HSE06 (relaxed in HSE06) predicts that interstitial O in amorphous In-Zn oxide (In:Zn = 2:1) (at a site where it rests at charge 0 as a peroxide ion, with O bonded to In at 2.18 Å, In at 2.28 Å, In at 2.38 Å, In at 2.59 Å, and O bonded to In at 2.23 Å, In at 2.33 Å, In at 2.49 Å) (remark: a learned potential made the glass; not checked against measurements, and a related check on crystals missed; one site in one model; a lower form of another sort isn't counted) has an effective correlation energy U of -0.81 eV.
PBEsol on rescaled r²SCAN geometries gives an extra F atom in amorphous TaN (in one cell, at the most stable site, with nearby atoms Ta 2.16, Ta 2.16, N 2.50 Å away, without zero-point energy) (remark: not checked against measurements; a learned potential made the glass) a solution energy at the most stable site (per atom, from F2 gas) of -4.00 eV.
B3LYP-D4/C-PCM with no outer waters predicts that aqueous [CrF3(OH)2(H2O)]²⁻ (octahedral, quartet) has a O-H bond length of the most positive H of 0.971 Å, a zero-point energy of 143.6 kJ/mol and a coordination number of Cr of 6.
PBEsol gives pseudomorphic W/Fe(100) (remark: the same calculation in r2SCAN+rVV10 missed its lab check on wetting) an energy per atom to add monolayer 1 from the unstrained bulk metal (negative if it wets) of 0.57 eV, an energy per atom to add monolayer 2 from the unstrained bulk metal of 0.36 eV, an energy per atom to add monolayer 3 from the unstrained bulk metal of 0.52 eV, a change in surface energy from the first monolayer, against the bulk metal of 1.17 J/m², a binding energy per atom of the first monolayer against free atoms (positive if bound) of 8.58 eV and an energy per atom to bury the first monolayer under the substrate's top layer of -0.17 eV.
PBEsol + defect scattering theory gives Ti replacing Si in zirconium disilicide (space group Cmcm) (4c Si position, closest atom Si at 2.60 Å) (remark: not checked against measurements; it's magnetic in only some functionals) a residual resistivity in the dilute limit (averaged over directions) of 84.6 μΩ cm per at.%.
PBEsol + Landauer transport gives O at the Σ9 symmetric tilt GB in fcc Cu with boundary plane (114) and tilt axis [1-10] (solute in interstitial positions, 3.69 per nm² of boundary area) (remark: the same calculation in r2SCAN missed its lab check on pure metals' clean boundaries; a lower structure may exist; may not be converged) a specific resistance added to the clean boundary's of 0.3 fΩ m², a specific resistance of 0.417 fΩ m², a mean electron reflection probability of 32.1 % and a Landauer conductance per area of 0.7702 ×10¹⁵ S/m².
r²SCAN-D4//ωB97X-D3(BJ) predicts that the ionizing electron–ZrCl(OH)3 collision producing ZrCl(OH)2 + OH⁺ + 2e in the gas phase (remark: not checked against measurements) has a thermochemical threshold energy at 0 K of 18.26 eV.
rev-vdW-DF2 gives the reaction SiH3Br* → SiH3* + Br* on Si-terminated NbSi2(10-12) (remark: this method missed its lab check; it probably has a faster way to split) an activation barrier from the adsorbed reactant of 0.10 eV and an energy of the transition state relative to the gas-phase reactant of -0.91 eV.
HSE06 + transition-state theory with a kT/h prefactor predicts that a normal As–As bond in the vicinity of the In0.5Ga0.5As(001)/Al2O3 interface (In0.5Ga0.5As with As termination) (1.2 Å into the In0.5Ga0.5As from interface 2, the lower As-terminated (001) face of In0.5Ga0.5As against Al2O3, total charge 0, reaction: As-As + H2 → As-H + H-As) (remark: one path at one site in one model; a higher saddle may be missing; more than one step, with one saddle converged; not checked against measurements) has a log10 of the zero-point-corrected forward rate per second (at 125 °C) of 1.9, a log10 of the zero-point-corrected forward rate per second (at 400 °C) of 6.6, a log10 of the zero-point-corrected reverse rate per second (at 125 °C) of 1.3 and a log10 of the zero-point-corrected reverse rate per second (at 400 °C) of 6.3.
ωB97M-V/SMD//B3LYP-D4 gives the fourth intermediate in the aqueous cleavage of the Si-N bond of Si(NH2)2F-NHSiH3 (a cluster model of silicon nitride) by HF (6 further explicit waters, etchant at 1 mol/L, associative path; at this point: adduct) a Si-N Wiberg bond order (bond to the leaving group) of 0.62, an intrinsic atomic orbital charge on the central Si of 1.84 e, an intrinsic atomic orbital charge on the leaving N of -1.16 e and a Si-O Wiberg bond order (new bond) of 0.58.
r²SCAN+rVV10 gives pseudomorphic Ru/Ag(110) (3 ML) (remark: two layers have merged into one denser, buckled layer) a work function of 4.79 eV, a shortest distance from the first layer to substrate Ag of 2.79 Å, a Bader charge per atom of the first layer of 0.05 e, a magnitude of the top layer's Hirshfeld spin moment per atom of 0.24 μB and a top layer's d-band centre relative to the Fermi level of -1.50 eV.
rev-vdW-DF2//r²SCAN+rVV10 predicts that the reaction F(g) → F(surface) on initially bare Ru(0001), after adsorbing 7.9 F per nm² (0.76 nm² cell) (remark: r2SCAN+rVV10 missed its lab check) has a mean reaction energy (from zero up to this coverage) of -4.21 eV.